Simulation summary

* Be2Zn3CdTe6 [P1]: r²SCAN hole effective mass (harmonic mean over directions) 0.270 m0, isotropic shear modulus μ (Hill approximation) 26.87 GPa, VRH Young's modulus 68.47 GPa, highest zone-center phonon frequency of the computed cell 438.1 cm-1, ΔE_mix vs. Cc BeCd2Te3 and Cc BeZn2Te3 5.931 meV atom⁻¹, Poisson's ratio (Voigt–Reuss–Hill average) 0.274
* HfSn4S6Se4 [P3m1]: r2SCAN+D3(BJ) hole effective mass (harmonic mean over directions) 0.287 m0
* ScZn2SbSO5 [P1]: r²SCAN hole effective mass (harmonic mean over directions) 1.317 m0, highest zone-center phonon frequency of the computed cell 665.8 cm-1, ΔE_mix vs. R3 ScZn2SbO6 and R3 ScZn2SbS6 60.74 meV atom⁻¹
* ZrSb2O6F2 [P-3m1]: vdW-DF-cx hole effective mass (harmonic mean over directions) 2.244 m0
* InBi3Sb4O12 [P1]: PBEsol (remark: doubtful) hole effective mass (harmonic mean over directions) 1.780 m0
* Be2AgGaSe4 [I-42m]: r²SCAN hole effective mass (harmonic mean over directions) 0.377 m0
* ordered Mo0.25W0.75S3 [P4]: LDA hole effective mass (harmonic mean over directions) 1.095 m0
* BaAl2Te2Se2 [Pnc2]: LDA (remark: doubtful) hole effective mass (harmonic mean over directions) 0.701 m0
* Fr2Ga2Sb2O [C2/m]: r2SCAN+D3(BJ) hole effective mass (harmonic mean over directions) 1.272 m0
* SrMgTi2O6 [Fm-3m]: PBEsol (remark: doubtful) hole effective mass (harmonic mean over directions) 1.246 m0
* GaBP2 [R3m]: PBEsol hole effective mass (harmonic mean over directions) 0.260 m0, isotropic shear modulus μ (Hill approximation) 80.82 GPa, VRH Young's modulus 195.2 GPa, C11 212.7 GPa, C12 51.56 GPa
* lithium zinc arsenide [P63mc]: MS-B86bl hole effective mass (harmonic mean over directions) 0.147 m0